Simulation summary

crystal; symmetry; system; method; remark; result
monoclinic (P21/c) HfO2 with uncompensated vacancies on 4.69% of the O sites; -; stress-free, Hf32O61 cell; r2SCAN+rVV10; -; "average Bader charge of Hf 2.60 e; average Bader charge of O -1.36 e"
S substituting for Ni at the coincidence interface of Pnma NiSi(010) with Ta-terminated WC-type TaN(0001); -; one solute atom per 1.42 nm², matched at 5:19 surface cells, rotated by 7.4°, TaN strained by 3.5% and -3%; PBEsol; "not checked against measurements; an idealized interface, with no sites tried inside the TaN"; minimum segregation energy over all sites, relative to a substitutional site in bulk NiSi (negative if bound) -2.65 eV
gas-phase reaction SiI3CH2CHCH2 → CH2CHCH2I + SiI2; -; -; r2SCAN+rVV10//PBE0-D3(BJ); not checked against measurements; ΔH_298K of reaction 269.4 kJ/mol
wurtzite AlN containing 41.7 at.% gadolinium relative to total cations; -; stress-free, one quasi-random Al28Gd20N48 cell, uniform polarization reversal through the layered hexagonal structure; LDA; "the same calculation in r2SCAN+rVV10 missed its lab check; real films switch at far lower fields"; "Ec (intrinsic, max. path slope, forward) 16.7 MV/cm; Ec,int from the path's maximum slope, backward direction 19.9 MV/cm"
rhombohedral MoS2; -; P_i defect; r2SCAN+rVV10; this charge state isn't settled; "net atomic charge of P from Bader analysis, defect charge state +3 0.86 e; net atomic charge of P from Bader analysis, defect charge state 0 0.30 e; net atomic charge of P from Bader analysis, defect charge state -1 0.39 e"
an isolated pair of neutral As and Re atoms; -; lowest electronic state found, relative to the separate atoms; scalar-relativistic LDA; not checked against measurements; "interaction potential at an internuclear distance of 0.35 Å 8487.6 eV; interaction potential at an internuclear distance of 0.4 Å 5776.7 eV; interaction potential at an internuclear distance of 0.45 Å 4066.1 eV; interaction potential at an internuclear distance of 0.5 Å 2918.5 eV; interaction potential at an internuclear distance of 0.6 Å 1524.7 eV; interaction potential at an internuclear distance of 0.7 Å 838.4 eV"
polar Pca2₁ phase of HfO2 with 6.25 cat.% In and 6.25 cat.% Nb; -; stress-free, one quasi-random Hf28In2Nb2O64 cell; PBEsol; not checked against measurements; average ion-clamped dielectric constant ε∞ 5.27
amorphous In-Ga-Zn oxide (In:Ga:Zn = 2:1:1); -; "O atom (bonded to 2 In and 1 Ga; 3.15 Å from the defect) at interstitial H (charge -1; as a hydroxyl; nearest metals Ga at 2.4 Å, In at 2.7 Å, In at 2.7 Å, In at 2.8 Å and In at 2.8 Å)"; HSE06 on r2SCAN geometries; "such values missed their lab check; a learned potential made the glass; metals trap two of the electrons, and in HSE06 such forms are almost never as stable as charge +1"; ¹⁷O QCC (C_Q) 5.02 MHz
amorphous 4:2:3 indium-gallium-zinc oxide; -; "O atom (neighbours In at 2.10 Å (which has 5 O), In at 2.15 Å (5 O), In at 2.21 Å (5 O), In at 2.52 Å (6 O); 2.56 Å from the defect) at an O vacancy (charge 0; the missing O was bonded to 3 In; nearest metals In at 1.5 Å, In at 2.1 Å, In at 2.5 Å, Zn at 2.8 Å and Zn at 3.3 Å)"; LAK ΔSCF on r2SCAN geometries; "not checked against measurements; a learned potential made the glass"; oxygen 1s core-level binding energy minus its mean value in the film without defects -0.75 eV
InGaZnO4 in the amorphous state; -; O atom (neighbours Ga at 1.84 Å (which has 4 O), In at 2.11 Å (5 O), In at 2.14 Å (5 O)), defect-free, quenched sample 3, 1 eV broadening, energy scale calibrated to ZnO's measured peak; LAK with a full core hole on r2SCAN geometries; "such values missed their lab check; a learned potential made the glass"; "O K-edge absorption threshold (taken at a cross-section of 0.25 Mb) 531.45 eV; intensity-weighted mean energy of the O K-edge absorption (528–548 eV) 538.52 eV; energy position of peak 1 of 3 in the O K-edge X-ray absorption near-edge structure 533.0 eV; energy of the 2nd of 3 peaks in the O K-edge XANES 537.2 eV; energy of the 3rd of 3 peaks in the O K-edge XAS spectrum 543.8 eV"
cyclo[CCH(O)CH2CH2CCHCH2CH2]* on Ir(111); -; -; rev-vdW-DF2; this method missed its lab check; formation energy E_f with respect to gaseous H2O, CH4 and H2 6.71 eV
the gas-phase dissociative electron attachment e⁻ + Ge(iPr)Cl3 → GeCl3 + iPr⁻; -; -; PBE0-D3(BJ)//ωB97X-D3(BJ); not checked against measurements; 0 K thermochemical threshold energy 3.42 eV
gaseous MnCl; -; name: manganese monochloride; CCSD(T)//ωB97X-D3(BJ); not checked against measurements; "vertical IP 8.03 eV; AIE 7.89 eV; EA_vert 1.35 eV; AEA 1.41 eV; anion VDE 1.52 eV"
loss of Br⁻ from SnClBr2 on gas-phase electron attachment to leave neutral SnClBr; -; -; PBE0-D3(BJ)//ωB97X-D3(BJ); not checked against measurements; 0 K thermochemical threshold energy -1.77 eV
Cu; #225; pair of substitutional Mo and S atoms on the Cu sublattice, 108-site supercell, 2.38 Å apart, on lattice sites 2.53 Å apart, sharing 4 host neighbours; r2SCAN; -; "relaxation volume change ΔV_rel on pairing -0.2 Å³; maximum host-atom displacement 0.14 Å; Bader charge on Mo 0.63 e; shortest Mo-Cu interatomic distance 2.57 Å; off-center displacement of Mo 0.08 Å; Bader charge on S -0.77 e"
reaction of Si(OH)(NH2)2(NHSiH3) with H2O2 in water to give SiH3(NH2) and Si(OH)(NH2)2(OOH); -; undissociated molecules at 1 mol/L in pure water, no explicit solvent; r2SCAN-D4/SMD//B3LYP-D4; checked against only a few measurements; ΔG at 25 °C -26.3 kJ/mol